Compound  Case  Method  Remark  Stable charge with the Fermi level at the VBM of amorphous InGaZn4O7 [e]  Stable charge with the Fermi level at the CBM of amorphous InGaZn4O7 [e]
near-interfacial V_O in an amorphous Al2O3/InGaZn4O7 bilayer, both layers amorphous  2.2 Å from interface 1 in a-InGaZn4O7, coordinated by 4 Zn  HISS  one site in one model; shallow levels aren't counted; a lower structure may be missing  2  0.00
V_O–S complex near the a-HfO2/a-InGaZn4O7 interface  distance from interface 1 into the amorphous InGaZn4O7: 0.6 Å  HISS  one site in one model; shallow levels aren't counted; includes a wider rearrangement of the stack  4  0.00